{"formula": "4H-silicon carbide", "case": "substitutional germanium on the silicon site complexed with substitutional vanadium on the silicon site, 4H polytype, charge 0, spin 1/2, on the hexagonal site of Si and the quasi-cubic site of Si, about Cs symmetry, nucleus: Si with 4 C at 1.86 to 1.89 Å, 3.09 Å from the atom with the most spin, mean of 2 alike", "xc": "r2SCAN on HSE06 geometries", "remark": "the isotropic part lacks core polarization", "²⁹Si Fermi contact term [MHz]": -30.1, "b(²⁹Si) (A∥ = a + 2b) [MHz]": -1.54}